Calculated properties

crystal	space group	method	shortest distance from Sn to its first shell of neighbours [Å]	longest distance from Sn to its first shell of neighbours [Å]
HfSnS$_2$Se$_2$	Cm, #8	r²SCAN+D3(BJ)	2.596	2.716
SnGe$_5$P$_6$	Cm, #8	r²SCAN+D3(BJ)	2.506	2.612